CaCo2O4 (Pm) | r²SCAN+rVV10 | bulk modulus B_0 165 GPa
RbMn3CrS4 (rubidium manganese chromium sulfide) (P2) | r2SCAN | maximum atomic magnetic moment μ_max 3.90 Bohr magnetons | saturation magnetic polarisation J_s 0.00 T
ordered Cs0.5Rb0.5Cl (R-3m) | QSGW with the vertex | bandgap E_g (QSGW + vertex) 8.66 eV | minimum direct band gap from QSGW with vertex corrections 8.66 eV
HfFe5 intermetallic (P6/mmm) | r2SCAN | ρ 9.27 g/cm3 | signed distance to the hull of all other phases (positive above) 114 meV per atom | E_coh 4.97 eV/atom | electronic DOS g(E_F) 0.48 per eV per atom